First-principles data

Compound & Symmetry & System & Theory & Remark & Result \\
\hline
4H-SiC & P63mc & Cl on C's site next to interstitial F, 4H polytype, charge -1, spin 1/2, on the hexagonal site of C, about C1 symmetry, nucleus: C with 4 Si at 1.84 to 1.89 Å, 1.84 Å from the atom with the most spin & r2SCAN on HSE06 geometries & in a test radical the isotropic part was over 25% off the all-electron value & isotropic ¹³C hyperfine coupling constant 26.3 MHz; dipolar part of the ¹³C hyperfine interaction, (A∥ − A_iso)/2 2.53 MHz \\
cubic diamond (carbon) & - & Al–O defect pair (Al_C–O_C), charge 0, spin 1/2, about Cs symmetry, nucleus: C with 4 C at 1.48 to 1.55 Å, 1.48 Å from the atom with the most spin, mean of 2 alike & hybrid DFT (HSE06) & - & isotropic ¹³C hyperfine coupling constant -26.9 MHz; dipolar part of the ¹³C hyperfine interaction, (A∥ − A_iso)/2 1.34 MHz; Voronoi atomic spin population ρ -0.001 electrons; local s-channel spin population (PAW-sphere projection) -0.004 electrons; PAW-sphere p spin population of the atom -0.015 electrons \\